First-principles data

an O vacancy in amorphous Ga-Zn oxide (Ga:Zn = 1:5), 150-atom sample no. 4 by DD-PBE0 + transition-state theory with r²SCAN prefactors (remark: a learned potential made the glass; not checked against measurements) → defect diffusivity at 100 °C in charge state +2, as log10(D in cm²/s) -20.9, defect diffusivity at 200 °C in charge state +2, as log10(D in cm²/s) -16.6, defect diffusivity at 300 °C in charge state +2, as log10(D in cm²/s) -13.8, defect diffusivity at 400 °C in charge state +2, as log10(D in cm²/s) -11.9
excess Pd atom in non-crystalline Ti37Al27C36, initially placed in the largest voids and relaxed, averaged over sites by r2SCAN (remark: this method missed its lab check; a learned potential made the glass; single hops understate the barrier to diffusion) → lowest barrier for a single hop 0.73 eV, solution energy at the saddle point of the lowest-barrier hop, relative to bulk Pd -0.23 eV
single H trapped at an O vacancy in amorphous In–Zn–O with an In:Zn cation ratio of 1:1 by DD-PBE0 (remark: a learned potential made the glass; not checked against measurements; in r2SCAN it would probably ionise first at some sites) → standard deviation over sites of the lowest single-hop barrier, charge +1, from H on metal to a hydroxyl 0.32 eV
B4 ZnO, S_O–Sn_Zn, charge +2, atom: S with 3 Zn at 2.28 to 2.29 Å and 1 Sn at 2.41 Å, part of the defect by r²SCAN ΔSCF (remark: such values missed their lab check, which had only other elements) → S 2p XPS chemical shift vs. S on the O site (q = 0) 1.33 eV, S 2p BE shift due to initial-state effects, relative to the S-on-O defect at q = 0 1.43 eV, S 2p XPS shift due to final-state effects (referenced to sulfur substituting for oxygen in the 0 charge state) -0.10 eV
isolated system of one neutral germanium atom and one neutral zirconium atom, lowest electronic state found, unrestricted calculation by scalar-relativistic r²SCAN (remark: spin-contaminated, so the true ground state's may differ) → net number of unpaired spins at a separation of 2.2 Å 0.00
gas-phase silylation reaction NbF5 + SiHCl3 → Nb(SiCl3)F4 + HF by ωB97M-V//ωB97X-D3(BJ) → Eckart-barrier tunneling enhancement factor at the highest saddle point at 100 °C 1.3, Eckart-barrier tunneling enhancement factor at the highest saddle point at 200 °C 1.2, Eckart-barrier tunneling enhancement factor at the highest saddle point at 300 °C 1.1, Eckart-barrier tunneling enhancement factor at the highest saddle point at 400 °C 1.1
gaseous W(NH2), name: amidotungsten by ωB97X-D3(BJ) (remark: a ground state's spin is unsure) → W–N interatomic distance 1.881 angstrom
dissociation of adsorbed CH2CH into CH2C* and H* on Al-terminated Al3Ta(110) by harmonic transition-state theory on rev-vdW-DF2 (remark: this method missed its lab check on barriers) → log10(k1/s⁻¹), forward step, T = 200 °C 6.2, log10(k1/s⁻¹), forward step, T = 300 °C 7.4, log10(k1/s⁻¹), forward step, T = 400 °C 8.2, base-10 logarithm of the per-site reverse rate constant in s⁻¹ at 300 °C and unit coverages 10.0